Simulation summary

An O atom (bonded to 2 In, 1 Ga and 1 Zn; 3.13 Å from the defect) at an O vacancy (charge 0; the missing O was bonded to 1 In, 1 Ga and 1 Zn; nearest metals Zn at 1.6 Å, Ga at 1.9 Å, In at 1.9 Å, Ga at 2.6 Å and Ga at 3.0 Å) in InGaZnO4 in the amorphous phase was studied in LAK on r2SCAN geometries (remark: such values missed their lab check; a learned potential made the glass), where its quadrupole coupling C_Q of ¹⁷O equals -1.45 MHz.